Calculated properties

According to rev-vdW-DF2, CO adsorbed on F-precovered Ru(0001) with 11.8 F atoms per nm² (slab cell with a surface area of 1.02 nm²) has a net Bader charge on the adsorbate of 0.05 e, a work function change on adsorption of 0.12 eV and a highest harmonic wavenumber of the adsorbate of 2090 cm-1.